DFT results

(10$\bar{1}$0)-oriented CdZr$_{4}$N$_{3}$ surface (P6$_{3}$/mmc, #194) by r²SCAN -> specific surface energy 1.81 J/m2
AgMg26Se26At (R3m), (11-20) surface by r²SCAN -> specific surface energy 0.50 J/m2